Computed values

Formula, Symmetry, Case, Theory, "Nearest-neighbour Li–Ge distance, charge state -2 [Å]", "off-center distance of the Li dopant, charge state -2 [Å]", "Nearest-neighbour Li–Ge distance, charge state -3 [Å]", "off-center distance of the Li dopant, charge state -3 [Å]"
zinc-blende GeSi, F-43m, Li on Si's site, hybrid DFT (HSE06), 2.32, 0.24, 2.26, 0.25